Formula  Symmetry  System  Functional  Remark  Result  measured
ordered Hf$_{0.5}$Zr$_{0.5}$O$_{2}$  Pc  Mg$_{\mathrm{Hf}}$-Ga$_{\mathrm{Hf}}$ associate, ordered mixed crystal  r²SCAN  the host may rearrange around Ga_Hf–Mg_Hf(-1)  (1-/3-) CTL above the VBM 0.64 eV  -
beta-Mn$_{3}$Al$_{9}$Si  -  (10-10) facet, 2 Al termination above 2 Al and Mn  r²SCAN  -  specific surface energy 1.4 J m⁻²  -
CdAl$_{4}$As$_{4}$Se  R3m  point defect Sm$_{\mathrm{Cd}}$, under the most favorable growth conditions for the defect  r²SCAN with HSE06 band edges  further charges may be stable  energy of formation for net charge +1 with the electron chemical potential at the VBM 0.55 eV; energy of formation for net charge 0 with the electron chemical potential at the VBM 2.65 eV; energy of formation for net charge -1 with the electron chemical potential at the VBM 4.65 eV  -
Sr$_{3}$SbBO$_{3}$  P6$_{3}$/mmc  point defect V$_{\mathrm{Sb}}$  r²SCAN with HSE06 band edges  -  (2+/1+) CTL above the VBM 0.83 eV; (2+/1+) CTL below the CBM 2.10 eV; (1+/0) CTL above the VBM 2.41 eV; (1+/0) CTL below the CBM 0.52 eV; (0/1-) CTL above the VBM 2.77 eV; (0/1-) CTL below the CBM 0.15 eV  -
Si2N2O  Cmc21  C on N's site next to P on Si's site  HSE  -  metastable (0/1-) CTL above the VBM 6.35 eV; metastable (0/1-) CTL below the CBM 0.25 eV; metastable (1-/2-) CTL above the VBM 5.00 eV; metastable (1-/2-) CTL below the CBM 1.61 eV  -
ordered CdTe$_{0.25}$Se$_{0.75}$  P-43m  point defect Se$_{\mathrm{i}}$, under the most favorable growth conditions for the defect  r²SCAN+rVV10 with HSE06 band edges  -  energy of formation for net charge +3 with the electron chemical potential at the VBM 2.23 eV; energy of formation for net charge +2 with the electron chemical potential at the VBM 1.37 eV; energy of formation for net charge +1 with the electron chemical potential at the VBM 1.45 eV; energy of formation for net charge 0 with the electron chemical potential at the VBM 1.65 eV; energy of formation for net charge -1 with the electron chemical potential at the VBM 3.90 eV  -
Sr4Hf3O10  I4/mmm  (001) surface, ending in O over Sr  r²SCAN  -  energy of the lowest unoccupied surface state below the CBM 0.34 eV; directionally averaged tensile surface stress 1.5 N/m  -
Rh3Se8  R-3  (02-21) surface, ending in 3 Se over Se  r²SCAN  -  directionally averaged tensile surface stress 1.6 N/m  -
Cu$_{2}$CdGeTe$_{2}$Se$_{2}$  Fmm2  point defect V$_{\mathrm{Cu}}$  HSE  -  (0/1-) CTL above the VBM 0.03 eV; (0/1-) CTL below the CBM 0.58 eV  -
ZnHfN$_{2}$  I4$_{1}$/amd  (100) facet, ZnHfN$_{2}$ termination above ZnHfN$_{2}$  r²SCAN  -  outward relaxation of surface Zn atoms relative to the slab center -0.08 Å; outward relaxation of surface Hf atoms relative to the slab center -0.12 Å; outward relaxation of surface N atoms relative to the slab center -0.02 Å  -
Ba$_{6}$NiCu  P-31c  Ba diffusion via vacancies, path: the easiest  r²SCAN on a learned potential's paths  -  diffusion energy barrier 0.39 eV  -
HgGa$_{4}$P$_{4}$Se  R3m  (0001) facet, a half-occupied layer of Hg termination above Se, from the bulk band edges  r²SCAN  -  valence band maximum below the vacuum level 4.9 eV  -
MnIr$_{3}$Al$_{4}$  Pmmm  (010) facet, MnIrAl$_{2}$ termination above Ir$_{2}$Al$_{2}$  r²SCAN  -  work function Φ 4.7 eV  -
stannite Cu$_{2}$ZnSnSe$_{4}$  -  point defect Al$_{\mathrm{Sn}}$  r²SCAN with HSE06 band edges  -  (0/1-) CTL above the VBM 0.05 eV; (0/1-) CTL below the CBM 0.56 eV  -
m-HfO$_{2}$  -  Sr$_{\mathrm{Hf}}$-Lu$_{\mathrm{Hf}}$ associate  PBE0  -  E$_{bind}$ (positive means attraction) for Lu$_{\mathrm{Hf}}^{1-}$ + Sr$_{\mathrm{Hf}}^{2-}$ → (Lu$_{\mathrm{Hf}}$–Sr$_{\mathrm{Hf}}$)$^{3-}$ -0.37 eV  -
Ca2Pd2Si  Fdd2  (100) surface, ending in Si over Ca  r²SCAN  -  work function Φ 3.6 eV  -
SrMg$_{2}$Sb$_{2}$  P-3m1  -  r²SCAN+rVV10 with HSE06 band edges  -  p-type limit of E$_{F}$ − E$_{V}$ -0.28 eV; n-type Fermi-level limit below the conduction band edge -0.35 eV  -
15R-ZnS  -  (01-12) facet, a half-occupied layer of S termination above Zn, S, Zn and S, from the bulk band edges  r²SCAN  -  CBM depth below vacuum 3.8 eV  ZnS (phase not stated): electron affinity = 3.9 eV (300 K)
AgAsSeO6  P312  (10-10) surface, ending in Se over 2 O, from the bulk band edges  HSE  -  CBM depth below vacuum 5.4 eV  -
ScNbO$_{4}$  Pnc2  vanadium atom occupying a Sc lattice site  r²SCAN with HSE06 band edges  -  no-phonon line energy for electron trapping by the defect in charge state +2 2.54 eV; lattice reorganization energy λ (e⁻ capture, initial q = +2) 0.88 eV; mean energy of the phonons coupled to electron capture by a center of charge +2 75 meV; lower bound on the Huang–Rhys factor S for electron capture in charge state +2 11.7; classical electron capture barrier for charge state +2 0.78 eV; peak photon energy emitted if electron capture by the +2 charge state is radiative 1.66 eV  -
Al9Ir3Gd2 (100)  Cmcm, #63  top layer GdIrAl2, then Al  r²SCAN  -  on-site magnetic moment μ of the outermost Gd atoms 7.15 μB  -
SbPS$_{4}$  P-1  point defect Te$_{\mathrm{Sb}}$, 2i Wyckoff site with reduced coordinates (0.14, 0.98, 0.34)  r²SCAN+rVV10 with HSE06 band edges  -  emission linewidth at 300 K for electron capture by the 0 charge state 0.47 eV  -
ordered Sr$_{2}$Mg$_{0.5}$Zn$_{0.5}$  P4/mmm  (100) facet, Sr$_{2}$Zn termination above Sr$_{2}$Mg  r²SCAN  -  work function Φ 2.8 eV  -
Hf$_{2}$(CN$_{2}$)N$_{2}$  P-3m1  point defect N$_{\mathrm{i}}$  r²SCAN with HSE06 band edges  further charges may be stable  (1-/2-) CTL above the VBM 2.09 eV; (1-/2-) CTL below the CBM 1.45 eV; (2-/3-) CTL above the VBM 2.54 eV; (2-/3-) CTL below the CBM 1.00 eV  -